Calculated properties

1. Ni$_2$IrSi$_6$ in I4/mmm, tetragonal: SevenNet-l3i5 (machine-learned potential) formation energy from the elements -0.42 eV per atom
2. NbSSe in P3m1, trigonal: PBE+D3(BJ) (remark: doubtful) density of electronic states g(E) within roughly 0.4 eV on either side of the Fermi level 0.690 states/eV per atom
3. ordered PtSe$_{0.25}$S$_{1.75}$, free-standing 2D crystal, strained +2% along both in-plane axes: HSE06@PBE (remark: doubtful) electron affinity χ 4.54 eV
4. Mg6CdZnSe8 in C2/m: SCAN computed energy gap 0.99 eV
5. GeHfO$_3$ in Amm2, orthorhombic, same cell size and shape as GeTiO$_3$: GGA-PBEsol computed lowest direct band-gap energy E$_{dir}$ 2.868 eV
6. Al$_3$BiO$_6$ in R3, rhombohedral: GGA-PBE effective mass of electrons 0.63 m_e
7. HgPbBr$_4$, free-standing 2D crystal: GGA-PBEsol computed energy gap 1.97 eV
8. Sn$_2$TiS$_6$ in P$\bar{3}$m1, trigonal, +0.8% biaxial strain parallel to (0001): CHGNet 0.3.0+D3(BJ) (machine-learned potential) average volume per atom 21.1 Å³/atom